Simulation summary

a-InGaZnO4, In atom (bonded to 5 O; to 6 O without the defect; 2.19 Å from the defect) at an O vacancy (charge 0; the missing O was bonded to 2 In and 1 Zn; nearest metals Zn at 1.7 Å, In at 1.8 Å, In at 2.2 Å, Zn at 2.7 Å and Zn at 3.1 Å) by HSE06 on r²SCAN geometries (remark: such values missed their lab check, which had only other elements; a learned potential made the glass) => nuclear quadrupole interaction constant C_Q(¹¹⁵In) -228 MHz